Formula & Space group & System & Theory & Remark & Vacuum work function [eV] \\
\hline
Si$_3$C (11$\bar{2}$0) surface & P3m1 & 5.1 Å film & GGA-PBEsol & - & 5.19 \\
Bi3SbSe6 & - & neutral Bi vacancy (site 2 of 3) in a sheet, 20-atom cell & PBE+D3(BJ) & doubtful & 6.03 \\